Simulation summary

ZrAuCd2 (P4/mmm); r²SCAN; electronic density of states near the Fermi level (within about 0.2 eV): 0.761 states/eV per atom; average Fermi velocity: 4.713 10⁵ m/s